First-principles data

Crystal & Space group & System & Functional & Remark & Result \\
\hline
O vacancy near the interface of SiO$_{2}$ deposited on the polar faces of GaN & - & 4.1 Å into the amorphous SiO2 from interface 2, the N face, (000-1), of GaN against SiO2, at a site bonded to 2 Si, Fermi level at the VBM of GaN, against O2 molecules & HISS & one site in one model; not checked against measurements & defect formation energy E$_{f}$ for q = +2 2.61 eV; defect formation energy E$_{f}$ for q = +1 4.19 eV; defect formation energy E$_{f}$ for q = 0 5.40 eV \\
Cl at the Σ17 (530)[001] symmetric tilt boundary in bcc Mo & - & substituting for Mo 0.6 Å from the boundary plane, one solute atom per 0.87 nm² & r2SCAN meta-GGA & this method missed its lab check & segregation energy ΔE$_{seg}$ from a bulk Mo substitutional site (negative if bound) -2.05 eV \\
CH$_{3}$CHNCH$_{3}$ adsorbed on the Al/Ni-terminated NiAl(110) surface & - & - & rev-vdW-DF2 & this method missed its lab check on binding energies & adsorption free energy in the harmonic approximation at 200 °C and 10 Pa 0.25 eV; adsorption free energy in the harmonic approximation at 300 °C and 10 Pa 0.48 eV; adsorption free energy in the harmonic approximation at 400 °C and 10 Pa 0.72 eV \\
amorphous phase of In-Ga-Zn-O with 1:3:6 cation stoichiometry & - & O atom (neighbours Ga at 1.86 Å (which has 3 O), Zn at 2.01 Å (5 O), Zn at 2.05 Å (4 O), Zn at 2.20 Å (4 O); 1.71 Å from the defect) at an O vacancy holding one H (charge 0; as H on metal; the missing O was bonded to 1 Ga and 3 Zn; nearest metals Zn at 1.5 Å, Ga at 2.1 Å, Zn at 2.6 Å, Zn at 3.1 Å and Ga at 3.2 Å) & r2SCAN meta-GGA & not checked against measurements; a learned potential made the glass; this form is never the stable one in HSE06 & isotropic component of the ¹⁷O hyperfine tensor -32.1 MHz; smallest-magnitude principal value of the ¹⁷O hyperfine tensor -15.3 MHz; ¹⁷O hyperfine principal value (intermediate in magnitude) -15.6 MHz; principal ¹⁷O hyperfine coupling constant of largest magnitude -65.4 MHz \\
SiH$_{4}$* ⟶ SiH$_{3}$* + H* at the Si-terminated (011) facet of PtSi (lattice constants b < a < c) & - & - & optB88-vdW//rev-vdW-DF2 & not checked against measurements & energy change of the surface reaction, each species adsorbed on its own -1.26 eV \\
zincblende SiGe & - & Ni$_{Si}$, an ordered alloy, net spin 1 μB at charge -1 and 2 μB at charge -2 & DD-r2SCAN & the spin is unsure & E(-/2-) - E$_{VBM}$ 0.69 eV; E$_{CBM}$ - E(-/2-) 0.41 eV \\
rutile SnO$_{2}$ & P4$_{2}$/mnm & Ti$_{Sn}$, neutral, 1e20 defects/cm³ & r2SCAN + T-matrix and Boltzmann transport & this method missed its lab check & average inverse phonon lifetime due to defects at 1.5 THz 0.34 ns⁻¹; average inverse phonon lifetime due to defects at 2 THz 1.0 ns⁻¹; average inverse phonon lifetime due to defects at 3 THz 7.2 ns⁻¹; average inverse phonon lifetime due to defects at 4 THz 14 ns⁻¹; average inverse phonon lifetime due to defects at 6 THz 41 ns⁻¹; average inverse phonon lifetime due to defects at 8 THz 81 ns⁻¹ \\
bromine–lead neutral-atom pair in isolation & - & lowest electronic state found, relative to the separate atoms & scalar-relativistic PBE0 & not checked against measurements & pair interaction energy at an interatomic distance of 0.8 Å 655.0 eV; pair interaction energy at an interatomic distance of 0.9 Å 404.2 eV; pair interaction energy at an interatomic distance of 1 Å 253.7 eV \\
OsSi & Pm$\bar{3}$m & random distribution of silicon vacancies, 6.1 per 100 lattice sites, or 12% of the Si sites & r2SCAN on PBEsol geometries & - & Fermi-level DOS per atom 0.44 states/(eV atom) \\
amorphous Al$_{2}$O$_{3}$ with 7.2 OH/nm² & - & reaction [C5H7O2]* + Mo(C6H6)2 → [C5H7O2]Mo(C6H6)* + C6H6 at a full inhibitor layer of acetylacetone (enol) (bound by Hacac + OH* → C5H7O2* + H2O; 3.6 per nm²), less one molecule per cell,, 1.11 nm² cell & HSE06-D3(BJ)//r2SCAN+rVV10 & not checked against measurements; a lower path may exist; an unconfirmed saddle; one patch of a glass that a learned potential made; the slab has a lower form & transition-state energy relative to the adsorbed state 2.61 eV \\
[Ru(NH$_{3}$)(OH)$_{4}$(H$_{2}$O)] species in an aqueous medium & - & octahedral, triplet & ωB97M-V/SMD//B3LYP-D4 with no outer waters & - & energy of the highest occupied molecular orbital -9.570 eV; LUMO energy (may be a diffuse state) -0.632 eV; continuum solvation energy -167.1 kJ/mol; net dipole moment 8.67 D \\
a 3-layer stack of MoSe2 in AbA BaB AbA stacking & - & sites lettered from the bottom, anions in capitals & optB86b-vdW & not checked against measurements & out-of-plane distance between the interfacial atomic planes of layers 1 and 2 from the bottom 3.174 angstrom; out-of-plane distance between the interfacial atomic planes of layers 2 and 3 from the bottom 3.174 angstrom \\
reaction Ru(dmbd)(CO)3* + O* → Ru(CO)3* + CH3C(CH2)C(CH2)(CH3)O* on Ru(10-11) & - & dmbd: 2,3-dimethylbutadiene & RPBE//rev-vdW-DF2 & a much lower path may exist & activation energy E$_{a}$ (reference: reactants adsorbed separately) 1.92 eV \\
monoclinic ZrO$_{2}$ & - & C$_{O}$, charge +1, spin 1/2, on the O site with 3 Zr at a mean 2.09 Å, about C1 symmetry, nucleus: Zr with 6 O at 2.05 to 2.30 Å and 1 C at 2.50 Å, 2.5 Å from the atom with the most spin & HSE06 hybrid DFT & this charge is never the stable one; the isotropic part lacks core polarization & anisotropic component (A∥ − A$_{iso}$)/2 of the ⁹¹Zr hyperfine tensor -9.55 MHz \\
bare Cu(100) & - & HfCl4 adsorbed on a full inhibitor layer of aniline (bound by aniline → C6H6N* + ½ H2; 3.9 per nm²), less one molecule per cell,, 1.01 nm² cell & r2SCAN+rVV10 & not checked against measurements; the inhibitors move aside, over an unknown barrier & non-dissociative adsorption energy (negative if bound) -1.80 eV \\
elementary step CHCHCHCO* + * → CCHCHCO* + H* on Rh(111) & - & - & RPBE//rev-vdW-DF2 & not checked against measurements & energy change of the surface reaction, each species adsorbed on its own -0.27 eV \\
vanadium–selenium neutral-atom pair in isolation & - & lowest electronic state found, classical scattering by the repulsive part of the potential, by centre-of-mass energy & scalar-relativistic MP2 & not checked against measurements; less sure, as one determinant describes the pair poorly & momentum-transfer cross section at 100 eV 3.82 Å²; momentum-transfer cross section at 300 eV 2.34 Å²; momentum-transfer cross section at 1000 eV 1.19 Å² \\
amorphous InGaZnO$_{4}$ generated with a cooling rate of 3 K/ps & - & O atom (bonded to 2 Ga and 1 Zn; 3.96 Å from the defect) at an O vacancy holding one H (charge -1; as H on metal; the missing O was bonded to 2 In and 1 Ga; nearest metals Ga at 1.5 Å, In at 1.8 Å, In at 2.3 Å, Zn at 3.1 Å and Zn at 3.2 Å) & r2SCAN meta-GGA & such values missed their lab check; a learned potential made the glass; it may ionize in a larger cell; metals trap two of the electrons, and in HSE06 such forms are almost never as stable as charge +1 & ¹⁷O QCC (C_Q) 6.01 MHz; η$_{Q}$ 0.38 \\
CHNH(ads) → HCN(ads) + H(ads) on Si-terminated tetragonal MoSi$_{2}$(112) & - & - & optB88-vdW//rev-vdW-DF2 & the same calculation in rev-vdW-DF2 missed its lab check & activation energy from the adsorbed reactant 1.00 eV \\
fcc Al(111) with 8.1 × 10¹⁴ F atoms/cm², randomly deposited and annealed & - & mean of 2 samples, 111 Å² surface cell & r2SCAN + Boltzmann transport & this method missed its lab check & surface diffuseness 1 − p (0 = fully specular) 0.853; excess resistivity × film thickness per surface, thick-film limit 8.08 μΩ cm nm \\
zincblende GaN with 25% Lu cation substitution & - & stress-free, one quasi-random Ga36Lu12N48 cell & r2SCAN+rVV10 & not checked against measurements & relative energy with respect to the wurtzite phase 63.5 meV per formula unit \\
gas-phase reaction Zn(NEtMe)2 + H2S → Zn(NEtMe)(SH) + HNEtMe & - & - & ωB97M-V//PBE0-D3(BJ) & not checked against measurements & reaction enthalpy at 298 K -77.9 kJ/mol; Gibbs free energy of reaction at 298 K and 1 bar -87 kJ/mol; Gibbs free energy of reaction at 500 K and 1 bar -96 kJ/mol; Gibbs free energy of reaction at 700 K and 1 bar -104 kJ/mol \\
single Bi atom on freestanding h-BN monolayer with a 21.8° tilt grain boundary of pentagon-heptagon (5-7) pairs containing B-B bonds & - & - & RPBE on r2SCAN+rVV10 geometries & the same calculation in r2SCAN+rVV10 missed its lab check & E$_{b}$ at the lowest-energy site, relative to the free atom (positive = bound) -0.04 eV; energy at the top of the pass-through barrier, relative to the atom far from the sheet 7.17 eV; relative energy of the deepest site (zero: adatom on pristine sheet) -0.07 eV; transition-state energy for passing through the sheet, relative to an adatom on the pristine sheet 7.06 eV \\
polar orthorhombic (Pca21) HfO2 with uncompensated vacancies on 3.12% of the O sites & - & stress-free, Hf32O62 cell, uniform polarization reversal with the polar and spacer layers swapping roles & DFT-LDA & not checked against measurements & energy of the polarization-reversed state with respect to the starting state, for a fixed dopant arrangement 11.9 meV per formula unit; half of the polarisation reversal 2P_s along the c-axis 57.9 μC cm⁻² \\